Compound & Symmetry & Functional & Result \\
\hline
intermetallic ThPb & I4$_{1}$/amd, No. 141 & DFT (r2SCAN) & ρ × λ (worst axis) 13.8 ×10⁻¹⁶ Ω m² \\
intermetallic LaRhZnIn$_{3}$ & Pmma, No. 51 & DFT (r2SCAN) & ρ × λ (worst axis) 28.6 ×10⁻¹⁶ Ω m² \\
Mn3Nb(PO4)6 & R3 & r²SCAN+U & ρ × λ (worst axis) 228 ×10⁻¹⁶ Ω m²; spin polarisation of the current 99 % \\
scandium zirconium sulfide (Sc$_{2}$ZrS$_{3}$) & P6$_{3}$/mmc, No. 194 & DFT (r2SCAN) & ρ × λ (worst axis) 39.1 ×10⁻¹⁶ Ω m² \\
intermetallic CrPd$_{14}$Bi & P4/mmm, No. 123 & DFT (r2SCAN) & ρ × λ (worst axis) 12.1 ×10⁻¹⁶ Ω m²; spin polarisation of the current -2 % \\
intermetallic NbNi$_{4}$Ga & C2/m, No. 12 & DFT (r2SCAN) & ρ × λ (worst axis) 27.1 ×10⁻¹⁶ Ω m² \\
intermetallic ScZrFe$_{10}$ & Pmmm, No. 47 & DFT (r2SCAN) & ρ × λ (worst axis) 17.0 ×10⁻¹⁶ Ω m²; spin polarisation of the current 38 % \\
intermetallic Ag$_{5}$Al$_{3}$ & P$\bar{1}$, No. 2 & DFT (r2SCAN) & ρ × λ (worst axis) 14.1 ×10⁻¹⁶ Ω m² \\
Y5Sn2Si2 & Cmce & DFT (r2SCAN) & ρ × λ (worst axis) 76.7 ×10⁻¹⁶ Ω m² \\
Tm$_{4}$B$_{3}$C$_{4}$ & P$\bar{1}$, No. 2 & DFT (r2SCAN) & ρ × λ (worst axis) 88.4 ×10⁻¹⁶ Ω m² \\
intermetallic Ag$_{4}$Al$_{3}$ & C2/m, No. 12 & DFT (r2SCAN) & ρ × λ (worst axis) 13.9 ×10⁻¹⁶ Ω m² \\
intermetallic YWFe$_{11}$ & Imm2, No. 44 & DFT (r2SCAN) & ρ × λ (worst axis) 23.0 ×10⁻¹⁶ Ω m²; spin polarisation of the current 28 % \\
zirconium tin nitride (Zr$_{6}$SnN) & R$\bar{3}$, No. 148 & DFT (r2SCAN) & ρ × λ (worst axis) 30.9 ×10⁻¹⁶ Ω m² \\
intermetallic ScTiGa$_{6}$ & P4/mmm, No. 123 & DFT (r2SCAN) & ρ × λ (worst axis) 13.8 ×10⁻¹⁶ Ω m² \\
intermetallic CaIn$_{2}$Ga$_{4}$ & Cmcm, No. 63 & DFT (r2SCAN) & ρ × λ (worst axis) 60.5 ×10⁻¹⁶ Ω m² \\
magnesium silver antimonide (MgAg$_{14}$Sb) & Amm2, No. 38 & DFT (r2SCAN) & ρ × λ (worst axis) 20.4 ×10⁻¹⁶ Ω m² \\